DFT results

Calculations on a free-standing (211) slab of antipolar orthorhombic (Pbca) ZrO₂ with 5 cation layers (top and bottom surfaces each with 8 H₂O added per 91 Å², Miller indices of the 10.1 × 5.3 × 5.1 Å cell) with LDA on r2SCAN+rVV10 geometries (remark: not checked against measurements) yield an energy relative to the bulk monoclinic (P21/c) phase and free H2O at 0 K of -172.9 meV per cation and an energy of the crystal that it was cut from relative to the bulk monoclinic (P21/c) phase of 26.4 meV per cation.
With LDA on r2SCAN+rVV10 geometries, we obtain for a free-standing (010) film of 6 cation layers cut from monoclinic (P21/c) HfO2 (with 4 H2O taken up on each face per 26 Å² cell) (remark: not checked against measurements) an energy relative to the bulk monoclinic (P21/c) phase and free H2O at 0 K of -490.7 meV per cation.
With PBEsol on r2SCAN+rVV10 geometries, we obtain for a freestanding (110)-oriented monoclinic Hf₀.₅Zr₀.₅O₂ (P21/c) thin film with a thickness of 8 cation layers (hafnium and zirconium occupying alternate planes, 1 H₂O added to each face of the 38 Å² cell) (remark: not checked against measurements) an energy relative to the bulk monoclinic (P21/c) phase and free H2O at 0 K of 205.5 meV per cation and an energy of the crystal that it was cut from relative to the bulk monoclinic (P21/c) phase of 0.1 meV per cation.